DFT results

Experiment gives HfS3 (P21/m) an optical gap of 2.8 eV (ZrSe3 type, optical absorption). When hafnium sulfide (HfS3) (P21/m) is calculated with r2SCAN+D3(BJ), the calculated bandgap energy is 1.4 eV. We ran SevenNet-0 (machine-learned potential) on Ba2CaOP2Sr (Cmcm) and found that its E_form is -1.6 eV per atom. We ran r2SCAN on the Y-Fe-In compound YFeIn5 (P4/mmm) and found that its aggregate shear-wave velocity VS is 2.208 km s⁻¹ and its elastic-constant Debye temperature TD is 257.6 K. We ran HLE16 on Ba3As2S8 (P-3m1) (+1.5% biaxial strain in the (0001) plane) and found that its median photon energy hν for optical transitions is 6.497 eV. When nickel platinum silicide (Ni5PtSi3) (Amm2) is calculated with r2SCAN, the crystal density is 9.001 g/cm^3, the mean distance to the closest neighbouring atom is 2.276 Å, the lattice parameter along the a axis is 3.257 Å, the b is 10.41 Å, the lattice constant c is 6.234 Å and the ⟨d⟩ from the Pt site to its 4 NNs is 2.361 Å. When F4GeIn2 (I4/mmm) is calculated with r2SCAN+rVV10, the optical absorption threshold at 10 per micron is 1.962 eV, the optical reflectance for 589 nm light is 44.25 %, the 589 nm refractive index is 4.529, the imaginary part of the refractive index at 589 nm is 1.388, the 193 nm refractive index is 1.457 and the imaginary part of the refractive index at 193 nm is 0.961. We ran optPBE-vdW on YCoZn4 (F-43m) (at 2.5 GPa) and found that its atomic volume is 15 A^3/atom. We ran LDA on the Co-Pt-Ni compound Co3PtNi2 (P3m1) and found that its N(E) within ~0.2 eV of EF is 1.135 states/eV per atom, its spin polarization ratio near the Fermi energy is -68.49 %, its max. atomic spin moment ms is 1.718 Bohr magnetons and its orbital moment of the most magnetic element is 0.074 Bohr magnetons. We ran r2SCAN+D3(BJ) on C2CuN2Se2 (P21/c) (using the C2HgN2Se2 cell parameters) and found that its mean distance to the closest neighbouring atom is 1.520 Å and its ⟨d⟩ from the Cu site to its 4 NNs is 2.541 Å. When palladium silver arsenide (Pd5Ag2As) (I4/mmm) (-0.75% (110) biaxial strain) is calculated with r2SCAN, the strain perpendicular to the (110) plane is 1.277 %. We ran PET-OMat-S (machine-learned potential) on titanium gallium carbide (Ti6Ga2C) (P4/mmm) and found that its atomic volume is 15 A^3/atom. When scandium silver arsenide (ScAg5As) (P4/mmm) ((001) biaxial strain, ε∥ = +2%, ε⊥ = 0) is calculated with PBEsol, the N(E) within ~0.2 eV of EF is 0.527 states/eV per atom, the strain energy Es is 8.504 meV atom⁻¹ and the average of the two in-plane principal stresses (tension taken as positive) is 3.489 GPa. We ran HSE06+D3(BJ) on S3SeSnW (R3m) and found that its atomic volume is 20 A^3/atom. When the Ta-Rh-Co-Zn compound TaRhCoZn (F-43m) (+2.4% (110) biaxial strain) is calculated with TM, the N(E) within ~0.2 eV of EF is 0.410 states/eV per atom, the mean Fermi velocity ⟨vF⟩ is 2.863 10⁵ m/s, the spin polarization ratio near the Fermi energy is 88.48 % and the max. atomic spin moment ms is 0.975 Bohr magnetons. When barium strontium titanium oxide (Ba5SrTi4O14) (Amm2) (at a pressure of 4.5 GPa) is calculated with PBEsol, the CBM effective mass is 0.59 mₑ. When the Ti-Pb compound Ti8Pb (I4/mmm) is calculated with PET-MAD-S 1.6 (machine-learned potential), the lowest Γ-point phonon frequency excluding acoustic modes (imaginary reported as negative) is 103.7 cm^-1. We ran vdW-DF3-opt2 on the Au-Cd-Zn compound Au2CdZn (P4/mmm) (Cmmm symmetry prior to relaxation) (remark: doubtful: it includes the strain energy of another functional's geometry) and found that its E_form is -0.1 eV per atom. We ran PBEsol+DMFT on NiGe2F6 (C2/m) and found that its highest long-lived on-site d-electron moment in the paramagnetic (PM) phase is 1.930 Bohr magnetons and its largest instantaneous d-shell moment m_inst is 1.948 Bohr magnetons. We ran HSE06+D3(BJ) on 3R-CS2Ta2 (+1% (0001) biaxial strain) and found that its calculated bandgap energy is 0.0 eV. When the Ti-Pt-Al compound TiPt3Al5 (Imm2) is calculated with PET-OMAD-S (machine-learned potential), the bulk modulus is 134 GPa. When lead silicide (PbSi5) (Fmm2) (at a pressure of 2 GPa) is calculated with r2SCAN, the atomic volume is 23 A^3/atom. When ZnHg4Se2Te3 (I-4m2) (-1% biaxial strain in the (001) plane) is calculated with MACE-MPA-0 (machine-learned potential), the atomic volume is 33 A^3/atom. We ran HSE06 on Ti2FeIr2PdTl2 (P-4m2) and found that its bulk modulus is 192 GPa. When AgLi2NaRb4Te4 (I-42m) is calculated with PBEsol, the E_form is -0.9 eV per atom. When Ag2SSnTe2 (P3m1) (using the In2SnSTe2 cell parameters) is calculated with PBEsol, the mean distance to the closest neighbouring atom is 2.952 Å and the ⟨d⟩ from the Ag site to its 6 NNs is 2.986 Å. We ran TM on iron cobalt germanide (FeCo2Ge) (P4/mmm) (-1.6% (001) biaxial strain) and found that its N(E) within ~0.2 eV of EF is 0.551 states/eV per atom, its mean Fermi velocity ⟨vF⟩ is 3.394 10⁵ m/s, its spin polarization ratio near the Fermi energy is -28.95 % and its max. atomic spin moment ms is 2.709 Bohr magnetons. When S2Sc3Te (P-3m1) (at a pressure of 2 GPa) is calculated with optPBE-vdW, the N(E) within ~0.4 eV of EF is 0.599 states/eV per atom. When InNi4 (Immm) is calculated with PBEsol, the net spin moment is 0.2 μ_B/atom. We ran HSE06 on magnesium carbide (MgC2) (C2/m) and found that its calculated direct gap Eg,dir is 4.832 eV and its harmonic average of the effective mass of holes over crystal directions is 1.391 mₑ. We ran r2SCAN on the Nb-Ti-Pt compound NbTiPt6 (P4/mmm) and found that its E_form is -0.7 eV per atom. We ran PBEsol on magnesium silver zirconium selenide (MgAg2ZrSe4) (I-4) and found that its harmonic average of the effective mass of holes over crystal directions is 1.026 mₑ, its Voigt–Reuss–Hill shear modulus is 8.60 GPa, its Young's modulus E in the Hill approximation is 24.47 GPa, its second-order elastic constant C11 is 60.87 GPa and its second-order elastic constant C12 is 47.23 GPa. When C6Cl2F4 (P21/c) is calculated with HSE06+D3(BJ) (remark: doubtful), the CBM effective mass is 0.67 mₑ.